Simulation summary

| compound | functional | remark | result |
|---|---|---|---|
| a single Ru adatom at an A step (with a square microfacet) of Os(0001) | transition-state theory on RPBE with r2SCAN+rVV10's prefactor | the same calculation in r2SCAN+rVV10 missed its lab check on barriers | rate per path of hopping along the step's foot (25 °C) 3.3e-10 s⁻¹; rate per path of hopping along the step's foot (100 °C) 1e-05 s⁻¹; rate per path of hopping along the step's foot (250 °C) 1.3 s⁻¹; rate per path of hopping along the step's foot (400 °C) 920 s⁻¹ |
| single Al adatom at an A step (with a square microfacet) of Zn(0001) | transition-state theory on PBEsol with r2SCAN+rVV10's prefactor | the same calculation in r2SCAN+rVV10 missed its lab check on barriers; the adatom is metastable, as it's lower once it enters or rearranges the surface | rate per path of hopping along the step's foot (25 °C) 4.6e+09 s⁻¹; rate per path of hopping along the step's foot (100 °C) 1.8e+10 s⁻¹; rate per path of hopping along the step's foot (250 °C) 8.9e+10 s⁻¹; rate per path of hopping along the step's foot (400 °C) 2.1e+11 s⁻¹ |
| Nb/W(110), single adatom at a close-packed step | transition-state theory on RPBE with r2SCAN+rVV10's prefactor | the same calculation in r2SCAN+rVV10 missed its lab check on barriers | rate per path of hopping along the step's foot (25 °C) 8.8 s⁻¹; rate per path of hopping along the step's foot (100 °C) 1800 s⁻¹; rate per path of hopping along the step's foot (250 °C) 780000 s⁻¹; rate per path of hopping along the step's foot (400 °C) 2.3e+07 s⁻¹ |
| Sb/Au(100), single adatom at a close-packed step | transition-state theory on PBEsol with r2SCAN+rVV10's prefactor | the same calculation in r2SCAN+rVV10 missed its lab check on barriers | rate per path of hopping along the step's foot (25 °C) 19000 s⁻¹; rate per path of hopping along the step's foot (100 °C) 820000 s⁻¹; rate per path of hopping along the step's foot (250 °C) 6e+07 s⁻¹; rate per path of hopping along the step's foot (400 °C) 6.5e+08 s⁻¹ |
| Bi/Ni(100), single adatom at a close-packed step | transition-state theory on r2SCAN+rVV10 with RPBE's prefactor | this method missed its lab check on barriers | rate per path of hopping along the step's foot (25 °C) 510000 s⁻¹; rate per path of hopping along the step's foot (100 °C) 1e+07 s⁻¹; rate per path of hopping along the step's foot (250 °C) 3.1e+08 s⁻¹; rate per path of hopping along the step's foot (400 °C) 2.1e+09 s⁻¹ |
| single Au adatom at an A step (with a square microfacet) of Ti(0001) | transition-state theory on PBEsol | the same calculation in r2SCAN+rVV10 missed its lab check on barriers | rate per path of hopping along the step's foot (25 °C) 2.3e+07 s⁻¹; rate per path of hopping along the step's foot (100 °C) 2.2e+08 s⁻¹; rate per path of hopping along the step's foot (250 °C) 2.8e+09 s⁻¹; rate per path of hopping along the step's foot (400 °C) 1.2e+10 s⁻¹ |
| a single Fe adatom at an A step (with a square microfacet) of Re(0001) | transition-state theory on r2SCAN+rVV10 | this method missed its lab check on barriers | rate per path of hopping along the step's foot (25 °C) 80 s⁻¹; rate per path of hopping along the step's foot (100 °C) 12000 s⁻¹; rate per path of hopping along the step's foot (250 °C) 3.4e+06 s⁻¹; rate per path of hopping along the step's foot (400 °C) 7.9e+07 s⁻¹ |
| Mn/Ru(0001) (single adatom, B step, triangular microfacet) | transition-state theory on PBEsol | the same calculation in r2SCAN+rVV10 missed its lab check on barriers; the search for paths was incomplete; a saddle lies slightly off the traced path | rate per path of hopping along the step's foot (25 °C) 4.8e+06 s⁻¹; rate per path of hopping along the step's foot (100 °C) 6.4e+07 s⁻¹; rate per path of hopping along the step's foot (250 °C) 1.2e+09 s⁻¹; rate per path of hopping along the step's foot (400 °C) 6.3e+09 s⁻¹ |
| single Ir adatom at a B-type step on Ir(111) with Sb in every other edge site | transition-state theory on RPBE with r2SCAN+rVV10's prefactor | the same calculation in r2SCAN+rVV10 missed its lab check on barriers; the search for paths was incomplete; the adatom is metastable, as it's lower once it enters or rearranges the surface; a saddle lies slightly off the traced path; the added element's arrangement is assumed | rate per path of hopping along the step's foot (100 °C) 210 s⁻¹ |